Simulation summary

r2SCAN predicts that the (11-20) surface of LiGeBiTe3 in P3m1 (8.5 Å film) has an electron affinity of 3.7 eV. HSE06 predicts that the (0 0 1) surface plane of ZnHf$_2$C in Cmcm (6.7 Å thick film) has a calculated E$_{gap}$ of 0.0 eV. PBEsol predicts that HfKO$_3$ in C2/c has an E$_f$ of -2.5 eV atom⁻¹. r2SCAN predicts that a Cl$_{\mathrm{Se}}$ center (site 3 of 3) in wurtzstannite ZnCu$_2$SiSe$_4$ (sublattice concentration 1/16) has a lattice parameter along the a axis of 8.059 Å, a unit-cell parameter b of 6.696 Å, a lattice constant c of 6.423 Å and a relative variation of the volume per atom of 2.527 %. r2SCAN gives CoCr$_3$Te$_8$ in C2/m a DOS within ~0.4 eV of E$_F$ of 0.517 states/eV per atom, a spin polarization around the Fermi energy of 9.61 % and a largest single-site spin moment (m$_{max}$) of 3.053 Bohr magnetons. SevenNet-l3i5 (machine-learned potential) gives Zn substituting for Cu in ScCu4Sn in F-43m (1 in 16) an energy of substitution of 0.0 eV. r2SCAN+rVV10 predicts that the (1 0 0) surface plane of MnSr$_2$O$_3$F in P4/nmm (9.5 Å thick film) (remark: not the ground state; doubtful: it includes the strain energy of another functional's geometry) has a γ$_{surf}$ of 1.1 J/m2. vdW-DF gives a neutral Ca vacancy in NaCaCrH6 in F-43m (36-atom cell, from the pure elements) (remark: doubtful: it includes the strain energy of another functional's geometry) a ΔE$_f$ of 5.9 eV. BLYP predicts that the (1 0 0) surface plane of Ir$_2$SrSi$_2$ in I4/mmm (4.1 Å thick film) has a DOS within ~0.2 eV of E$_F$ of 0.610 states/eV per atom. LDA gives the (110) surface of pyrite PdN2 in Pa-3 (6.9 Å film) a calculated E$_{gap}$ of 0.0 eV. HSE03 gives the (1 0 0) surface plane of Sc$_5$PSe$_4$ in I4/m (8.5 Å thick film) (remark: doubtful: it includes the strain energy of another functional's geometry) a γ$_{surf}$ of 0.9 J/m2. PBEsol predicts that a W$_{\mathrm{Zr}}$ center in Zr$_3$ScO in R-3m (sublattice concentration 1/21) has an energy of substitution of 2.0 eV. LDA gives the (1 1 0) surface plane of In$_5$NiRh$_4$ in P4/mmm (8.8 Å thick film) a work function φ of 4.7 eV. optPBE-vdW gives the (1 0 0) surface plane of InAgAuPd in I-4m2 (4.2 Å thick film) a DOS within ~0.2 eV of E$_F$ of 0.370 states/eV per atom. MACE-MPA-0 (machine-learned potential) predicts that P substituting for S (5-fold site) in LaAuS2 in Pbcm (1 in 16) has an energy of substitution of 1.7 eV. OFR2 predicts that Zn substituting for Pd in PdNi3GeSi3 in R3 (1 in 4) has a DOS within ~0.4 eV of E$_F$ of 0.424 states/eV per atom. HSE06 predicts that the (1 0 0) surface plane of GaAgMg$_2$S$_4$ in I-42m (14.2 Å thick film) has a calculated direct band gap of 2.624 eV. HISS predicts that the (010) surface of GaAl3P2Sb2 in Cm (4.1 Å film) has a calculated direct band gap of 2.753 eV. PBEsol gives a Ti$_{\mathrm{Sb}}^{0}$ center in Ti$_4$N$_2$PSb in P-6m2 (relative to the pure elements, supercell of 32 atoms) a ΔE$_f$ of 0.4 eV. vdW-DF2 gives an Ag$_{\mathrm{Sr}}$ center in TiSrBaS$_4$ in P2$_1$/m (sublattice concentration 1/4) a net spin magnetic moment per cell of 1 Bohr magnetons and a largest single-site spin moment (m$_{max}$) of 0.255 Bohr magnetons. PET-OMAD-S (machine-learned potential) predicts that an In$_{\mathrm{Ge}}$ center in Ru$_4$GeSi$_3$ in P4/mmm (sublattice concentration 1/4) has an energy of substitution of 0.9 eV. r2SCAN predicts that the (0 1 0) surface plane of Hg$_3$S$_2$Te in Cc (19.4 Å thick film) has a γ$_{surf}$ of 0.2 J/m2. r2SCAN+D3(BJ) predicts that a S$_{\mathrm{i}}^{0}$ center in Sc$_8$C$_3$NS$_3$ in R-3m (cell size N$_{atoms}$ = 30) has a DOS within ~0.4 eV of E$_F$ of 0.216 states/eV per atom. HSE06 gives the (1 0 0) surface plane of Pd$_8$Mg in I4/mmm (4.1 Å thick film) a work function φ of 4.4 eV. PBEsol predicts that Si$_4$AsN$_3$O$_2$ in P1 has a calculated E$_{gap}$ of 3.2 eV. HISS gives a Ni$_{\mathrm{Fe}}$ center (site 2 of 2) in Fe$_4$Mn$_3$ in R3 (sublattice concentration 1/20) a DOS within ~0.4 eV of E$_F$ of 0.308 states/eV per atom, a spin polarization around the Fermi energy of -18.36 %, a net spin magnetic moment per cell of 122.1 Bohr magnetons and a largest single-site spin moment (m$_{max}$) of 4.248 Bohr magnetons. PBEsol predicts that a Cd$_{\mathrm{In}}$ center (site 2 of 4) in In$_7$AsSb$_6$ in I-4m2 (sublattice concentration 1/14) has an energy of substitution of 0.5 eV. LDA gives the (11-20) surface plane of Ag$_2$Au$_2$Mg$_3$ in R-3m (9.2 Å thick film) (remark: doubtful) a DOS within ~0.2 eV of E$_F$ of 0.309 states/eV per atom. PBEsol predicts that the (11-20) surface of RaSb2O6 in P-31m (8.0 Å film) has an IP of 6.9 eV. HSE06 predicts that the (0 1 0) surface plane of α-PbO$_2$ in Pbcn (14.8 Å thick film) has a calculated E$_{gap}$ of 1.0 eV. As measured, bulk PbO2 (β, P42/mnm) has an optical gap of 1.7 eV. PBEsol gives a Fe$_{\mathrm{Nb}}$ center in cubic double perovskite NbAlSr$_2$O$_6$ (sublattice concentration 1/4) an energy of substitution of 6.5 eV. PET-OMat-S (machine-learned potential) gives P substituting for Te (next to 2 Hg and 2 Mg) in Mg2Cd2HgTe5 in Cm (1 in 15) an energy of substitution of 1.0 eV.